DFT results

r2SCAN+rVV10 predicts that the etch step (*O)Si(OH)3 + H2O(g) → *OH + Si(OH)4(g) (H2O breaking the last Si-O back bond, with a neighbouring group of the surface as the proton's relay; once the site has reacted with 2 H2O) on amorphous Si₂N₂O surface with 1.7 NH₂/nm², 3.4 OH/nm² and 3.4 NH/nm² (Si site with initial Si-O bond lengths of 1.62, 1.62, 1.63 and 1.63 Å, cleavage of the 1.62 Å bond, 1.18 nm² surface cell) (remark: not checked against measurements; one patch of a glass that a learned potential made; one site of one small amorphous model; the surface is metastable, as it has a lower form) has a ΔE_ads prior to reaction (< 0 when bound) of -0.56 eV and a rxn energy (sep. reactants → sep. products, best site found) of 0.88 eV.
HSE06-D3(BJ)//r2SCAN+rVV10 gives the reaction Zn(CH3)2(g) → ZnCH3* + CH3* (dissociative adsorption; ZnCH3 goes to the As atom and CH3 to the Ga atom) at two bonded surface atoms (bare Ga and bare As) on clean GaAs(111)A-2×2 (1.66 nm² cell) (remark: not checked against measurements) an adsorption energy of the reactant before it reacts (negative values mean binding) of -0.59 eV and an energy of the product relative to the separated reactants of -1.87 eV.
HSE06-D3(BJ)//r2SCAN+rVV10 gives the etch step F2(g) → F (on a further Ge) + F (on its neighbour Ge and a further Ge), with the surface's Ge-Ge parted (the first reaction of F2 near the Si-Ge back bond of (*Ge)2SiF2; once the site has reacted with 1 F2) on Si₀.₅Ge₀.₅(100)-(2×1), with one F on each dimer atom (near the site: one Ge atom starts bonded to Si at 2.37, Ge at 2.43, Ge at 2.44, Ge at 2.44 Å, 1.22 nm² cell) (remark: not checked against measurements; one random arrangement of the alloy) a ΔE_ads before reaction (negative if bound) of -0.04 eV and an E(product) − E(separated reactants) of -4.28 eV.
rev-vdW-DF2//r2SCAN+rVV10 predicts that the ligand transfer F* + CCl4 → Cl* + CFCl3, which hands Cl to a top Si atom (originally bonded to 3 O and 1 F) on α-cristobalite SiO₂(101), θ(F) = 4.9 nm⁻² (in-plane supercell area: 1.63 nm2) (remark: not checked against measurements) has a ΔE_ads before reaction (negative if bound) of -0.29 eV, a net reaction energy including product desorption, relative to the separated reactants of 0.31 eV, a final-state energy before desorption, relative to the separated reactants of 0.03 eV and a desorption energy of the gaseous reaction product of 0.28 eV.
rev-vdW-DF2//r2SCAN+rVV10 gives the reaction Si-H* + PCl3 → Si-PCl2* + HCl (ligand exchange on a hydrogen-ended surface) on hydrogen-passivated Si(100)-2×1 surface with one H bonded to each dimer Si atom (computational cell spanning 1.18 nm^2) (remark: not checked against measurements) a ΔE_ads of the pre-reaction complex (negative when bound) of -0.33 eV, an energy of the separated products relative to the separated reactants of -0.16 eV, a reaction energy ΔE from non-interacting reactants to adsorbed products, desorption not included of -0.32 eV and a ΔE for desorption of the volatile product of 0.16 eV.
HSE06-D3(BJ)//r2SCAN+rVV10 predicts that the reaction GeH4(g) → GeH3* + H* (dissociative adsorption) at two neighbouring top atoms (bare C and bare C) on otherwise H-covered 4H-SiC(000-1) (0.98 nm² cell) (remark: not checked against measurements) has an adsorption energy of the reactant before it reacts (negative values mean binding) of -0.38 eV and an energy of the product relative to the separated reactants of -4.48 eV.
RPBE//r2SCAN+rVV10 gives the reaction Cl(g) + H* → HCl(g) (abstraction by a radical) at a surface C atom on H-covered 4H-SiC(000-1) (0.98 nm² cell) (remark: not checked against measurements; a state is metallic, and so sensitive to the k-mesh; the surface has already gained unpaired spins) a ΔE_ads of the pre-reaction complex (negative when bound) of -0.97 eV.
RPBE//r2SCAN+rVV10 gives the ligand transfer F* + TiCl4 → Cl* + TiFCl3, which hands Cl to a top Y atom (originally bonded to 8 F) on YF₃(010) (in-plane supercell area: 1.66 nm2) (remark: not checked against measurements) a ΔE_ads before reaction (negative if bound) of 0.50 eV, a net reaction energy including product desorption, relative to the separated reactants of 0.06 eV, a final-state energy before desorption, relative to the separated reactants of 0.42 eV and a desorption energy of the gaseous reaction product of -0.36 eV.
HSE06-D3(BJ)//r2SCAN+rVV10 gives the reaction Ga(C2H5)3(g) → Ga(C2H5)2* + C2H5* (dissociative adsorption; Ga(C2H5)2 goes to the N atom and C2H5 to the Al atom) at two top atoms that face each other across a trough (bare Al and bare N) on clean AlN(10-10) (1.23 nm² cell) (remark: not checked against measurements) an adsorption energy of the reactant before it reacts (negative values mean binding) of -2.91 eV and an energy of the product relative to the separated reactants of -2.64 eV.
rev-vdW-DF2//r2SCAN+rVV10 predicts that the reaction N-H* + SiH3(NiPr2) → N-SiH3* + HNiPr2 (first ligand exchange) on aminated monoclinic HfO2(001), with 3.8 bridging NH2 and 3.8 bridging OH per nm² (computational cell spanning 1.06 nm^2) (remark: not checked against measurements) has a ΔE_ads of the pre-reaction complex (negative when bound) of -0.64 eV, an energy of the separated products relative to the separated reactants of 0.78 eV, an E_rxn at the preferred site among those considered (non-interacting reactants to non-interacting products) of -0.22 eV, a reaction energy ΔE from non-interacting reactants to adsorbed products, desorption not included of -0.12 eV and a ΔE for desorption of the volatile product of 0.90 eV.
rev-vdW-DF2//r2SCAN+rVV10 predicts that the etch step *AsH + HBr(g) → Br (on 1 In) + *AsH-H (HBr splitting its H-Br bond; once the site has reacted with 1 HBr) on bare In0.5Ga0.5As(110) (1.46 nm² cell) (remark: not checked against measurements; the alloy is an ordered stand-in) has a ΔE_ads prior to reaction (< 0 when bound) of -0.67 eV and an E(product) − E(separated reactants) of -0.50 eV.
rev-vdW-DF2//r2SCAN+rVV10 predicts that the reaction N-SiMe(NMe2)2* + NH3 → N-SiMe(NH2)(NMe2)* + HNMe2 (co-reactant's ligand exchange; following N-H* + SiMe(NMe2)3 → N-SiMe(NMe2)2* + HNMe2; the grafted Si is bonded to one NH of the surface) on β-Si₃N₄(0001) terminated with 6.0 NH₂ and 6.0 NH groups per nm² (computational cell spanning 1.50 nm^2) (remark: not checked against measurements) has a ΔE_ads of the pre-reaction complex (negative when bound) of -0.40 eV, an energy of the separated products relative to the separated reactants of 0.03 eV, a reaction energy ΔE from non-interacting reactants to adsorbed products, desorption not included of -0.30 eV and a ΔE for desorption of the volatile product of 0.33 eV.